Q: What does r2SCAN meta-GGA give for Mg$_3$In$_2$Se$_6$ in R3?
A: The mean electronic dielectric constant ε$_∞$ is 5.247 and the directionally averaged long-wavelength refractive index is 2.291.

Q: What does DFT (PBEsol) give for SrZnGa in Imm2?
A: The formation energy is -0.38 eV per atom.

Q: What does HSE06 hybrid DFT give for AgCuAl$_2$Te$_4$ in I-4 (+3% (100) biaxial strain)?
A: The computed smallest direct gap is 1.838 eV.

Q: What does AM05 give for Sc2AgGa in Fm-3m?
A: The DOS near E$_F$ (about ±0.2 eV) is 0.867 states/eV per atom and the average Fermi velocity is 2.502 10⁵ m/s.

Q: What does AM05 give for ZnY$_3$C in Pm-3m?
A: The mean atomic volume is 22.5 A^3/atom.

Task: estimate the DFT (PBEsol) result for Ni$_3$CuAl$_4$ in P4/mmm.
Answer: min. optical phonon freq. at Γ (imag. as negative) 112.9 cm^-1

Task: estimate the PET-OMAD-S (machine-learned potential) result for CaSnSe2 in R-3m.
Answer: formation energy -1.20 eV per atom

Q: What does r2SCAN meta-GGA give for AgNa$_2$BiBr$_6$ in R3 (fixed KNa$_2$BiBr$_6$ cell)?
A: The mean nearest-neighbour (NN) spacing is 2.945 Å and the average of the 6 shortest interatomic distances from the Ag site is 2.980 Å.

Q: What does DFT-LDA give for Rb$_2$ZnGeSe$_4$ in I-42m (-3% (100) biaxial strain)?
A: The mean atomic volume is 24.8 A^3/atom.

Q: What does HISS give for Mg2AgGaSe4 in I-42m (+1.12% shear strain between [100] and [001])?
A: The computed electronic band gap is 2.93 eV.

Q: What does r2SCAN+rVV10 give for CsAuMgTe2 in Cmme?
A: The formation energy is -0.90 eV per atom.

Q: What does r2SCAN meta-GGA give for Mo3B4 in Immm?
A: The calculated density is 8.179 g/cm^3, the mean nearest-neighbour (NN) spacing is 2.026 Å, the lattice parameter a is 3.072 Å, the cell length b is 3.149 Å, the lattice parameter c is 13.90 Å and the average distance from the Mo site to its first coordination shell is 2.360 Å.

Q: What does PET-OMat-S (machine-learned potential) give for Hf$_3$NbC$_2$Si$_2$ in P3m1?
A: The G$_H$ is 101.2 GPa, the Young's modulus (Voigt–Reuss–Hill average) is 253.3 GPa, the elastic stiffness coefficient c$_{11}$ is 269.1 GPa, the elastic stiffness coefficient c$_{12}$ is 100.9 GPa, the elastic stiffness coefficient c$_{13}$ is 120.8 GPa and the elastic stiffness coefficient c$_{33}$ is 317.9 GPa.

Q: What does PET-OMat-S (machine-learned potential) give for MgAu$_5$Al in P4/mmm?
A: The mean atomic volume is 18.2 A^3/atom.

Q: What does MACE-MPA-0 (machine-learned potential) give for CsSnP in R3m?
A: The formation energy is -0.34 eV per atom.

Q: What does PET-OMAD-S (machine-learned potential) give for InGeSb in R-3m?
A: The bulk modulus K is 42 GPa.

Q: What does DFT (PBEsol) give for Sb$_4$AlP$_4$As in I-4m2 (remark: without LO-TO splitting)?
A: The highest phonon wavenumber at q = 0 (without LO–TO splitting) is 419 cm^-1.

Q: What does HISS give for full-Heusler MnRu$_2$Sb (remark: without LO-TO splitting)?
A: The highest phonon wavenumber at q = 0 (without LO–TO splitting) is 251 cm^-1.

Q: What does r2SCAN meta-GGA give for Ir2PdLi3 in Cmmm (on the lattice of Ir2PdZn3) (remark: without LO-TO splitting)?
A: The highest phonon wavenumber at q = 0 (without LO–TO splitting) is 489 cm^-1.

Q: What does r2SCAN meta-GGA give for cubic CaSiO3 perovskite in Pm-3m?
A: The mean electronic dielectric constant ε$_∞$ is 3.549, the directionally averaged long-wavelength refractive index is 1.884 and the double refraction (n$_e$ − n$_o$) is 0.000.
In experiments on CaSiO3 (wollastonite, P-1), the refractive index is 1.632 (at 589 nm, single listed value) and the size of the birefringence is 0.014 (at 589 nm, gamma minus alpha).

Q: What does r2SCAN meta-GGA give for MgCu$_2$GeTeSe$_3$ in Cm?
A: The min. optical phonon freq. at Γ (imag. as negative) is 56.01 cm^-1.

Task: estimate the r2SCAN meta-GGA result for CuZn$_2$Ga in P6$_3$/mmc (fixed RhZn$_2$Ga cell).
Answer: mean nearest-neighbour (NN) spacing 2.511 Å and average of the 11 shortest interatomic distances from the Cu site 2.650 Å

Task: estimate the r2SCAN meta-GGA result for K$_2$ZnSe$_2$ in Immm.
Answer: mean atomic volume 28.3 A^3/atom

Q: What does PBEsol+DMFT give for HfZrTiN$_2$ in R3m?
A: The computed electronic band gap is 0.00 eV.